Calculated properties

Calculations on AuZr6N4 in Cmcm with r²SCAN yield an atomic volume of 15 Å³/atom.
With r²SCAN, we obtain for Sr3NiIn3Ge2 in P-62m an atomic volume of 25 Å³/atom.